compound, case, method, remark, result
low quartz (O₂Si), "boron-germanium pair (BSi–GeSi), charge +1, spin 1, about C1 symmetry, nucleus: Si with 4 O at 1.59 to 1.69 Å, 1.69 Å from the atom with the most spin", DD-PBE0 on HSE06 geometries, "HSE06, which gave the structure, may spread the hole too far; the isotropic part lacks core polarization", isotropic hyperfine interaction with the ²⁹Si nucleus 12.4 MHz; anisotropic ²⁹Si hyperfine constant b (A∥ = a + 2b) -0.40 MHz
Σ35 (513)[11-2] symmetric tilt grain boundary in rock-salt TiC, -, r2SCAN, not checked against measurements, grain boundary energy per unit area 2.348 J/m^2; area-normalised excess volume 0.24 Å
amorphous InGaZnO4, "O atom (bonded to 2 Ga and 2 Zn; 3.98 Å from the defect) at an O vacancy (charge 0; the missing O was bonded to 2 In, 1 Ga and 1 Zn; nearest metals In at 1.9 Å, Zn at 2.0 Å, Ga at 2.0 Å, In at 2.1 Å and Zn at 3.3 Å)", r2SCAN, "such values missed their lab check; a learned potential made the glass; the sign means little, as η is near 1", NQCC C_Q for ¹⁷O -2.81 MHz; asymmetry parameter η of the electric field gradient tensor 0.99
gas-phase dissociative electron attachment e⁻ + Co(allyl)(CO) → Co(allyl)⁻ + CO, -, ωB97M-V//ωB97X-D3(BJ), not checked against measurements; a ground state's spin is unsure, thermochemical threshold at 0 K 1.04 eV
amorphous InZnO_x (In/Zn = 1/1), "O atom (bonded to 2 In and 2 Zn at 2.00 to 2.36 Å), defect-free, quenched sample 1", LAK on r2SCAN geometries, such values missed their lab check; a learned potential made the glass, NQCC C_Q for ¹⁷O -2.70 MHz
gaseous Ge(OH)⁻, "triplet, anion of: hydroxogermanium", ωB97X-D3(BJ), -, Hirshfeld partial charge on germanium -0.65 e; Hirshfeld (stockholder) charge of coordinated OH -0.35 e; spin population (Hirshfeld) of the germanium atom 1.85; Hirshfeld spin density on the hydroxide ligand 0.14
H/Si(100)-(2×1) at one H per dimer atom, "(2,4-dimethylpentadienyl)(ethylcyclopentadienyl)ruthenium adsorbed, 1.18 nm² cell", transition-state theory on ωB97M-V//r2SCAN+rVV10, not checked against measurements; crowded by its periodic images, "E_a(molecular desorption, 250 °C) in the Arrhenius rate law 0.68 eV; log10 of the rate constant for non-dissociative desorption in s⁻¹ at 150 °C 9.7; log10 of the rate constant for non-dissociative desorption in s⁻¹ at 250 °C 11.2; log10 of the rate constant for non-dissociative desorption in s⁻¹ at 350 °C 12.3; log10 of the rate constant for non-dissociative desorption in s⁻¹ at 450 °C 13.0"
CH₂CHC* → CHCHC* + H* on Co(0001), -, r2SCAN+rVV10//rev-vdW-DF2, not checked against measurements, "reaction energy relative to isolated adsorbed species, without coadsorbate interactions 0.10 eV"
"AlEt3 adsorbed on hydroxylated monoclinic ZrO2(-111), with 4.5 bridging OH per nm²", "coverage 0.75 per nm², intact", r2SCAN+rVV10, "not checked against measurements; counts from the monomer, though the vapour can be largely dimers; a bond of the surface opens", "adsorption energy, defined as E(adsorbate/surface) − E(surface) − E(free adsorbate) -2.24 eV"
amorphous GaZnO_x (Ga/Zn = 1/5), "Zn atom (neighbours O at 1.95, 2.00, 2.05 and 2.07 Å; nearest metal Zn at 2.74 Å; 3.98 Å from the defect) at an O vacancy (charge +1; the missing O was bonded to 4 Zn; nearest metals Zn at 1.8 Å, Zn at 2.1 Å, Zn at 2.3 Å, Zn at 2.5 Å and Zn at 3.4 Å)", LAK on r2SCAN geometries, not checked against measurements; a learned potential made the glass; the isotropic part lacks core polarization; this form is never the stable one in HSE06, ⁶⁷Zn isotropic hyperfine parameter A_iso 11.2 MHz; ⁶⁷Zn HFC tensor principal value of least magnitude 10.6 MHz; intermediate-magnitude principal component of the zinc-67 hyperfine interaction 10.9 MHz; largest-magnitude principal component of the zinc-67 hyperfine interaction 12.2 MHz
bare (110) face of RuAl, "surface Al atom (bonded to 6 Ru and 2 Al, and to Ta of the adsorbate; 0.3 Å below the adsorbate-free surface's top heavy atom) beside intact adsorbed TaCl5, coverage 1.00 per nm²", r2SCAN on r2SCAN+rVV10 geometries, "at best metastable, as a reacted form is lower", initial-state Bader charge of Al (no core hole) 1.66 e; q_Bader(Al) with the core hole (hole charge included) 0.14 e
amorphous HfO₂ with 6.7×10¹⁴ OH/cm², "H2 adsorbed on a full inhibitor layer of acetic acid (bound by AcOH + OH* → C2H3O2* + H2O; 6.7 per nm²), 1.19 nm² cell, gas at 10 Pa", transition-state theory on ωB97M-V//r2SCAN+rVV10, r2SCAN+rVV10 missed its lab check on layers' densities and losses; one patch of a glass that a learned potential made, "log10 θ_eq of the intact molecule at 250 °C, neglecting reactions -7.1"